DFT results

According to LDA, tetragonal thallium indium diselenide(101) surface (d_slab = 5.2 Å) (remark: doubtful: it includes the strain energy of another functional's geometry) has a surface formation energy of 0.38 J m⁻².
According to PET-MAD-S 1.6 (machine-learned potential), SnSiGe [Cm] has a mean atomic volume of 25.5 Å³/atom.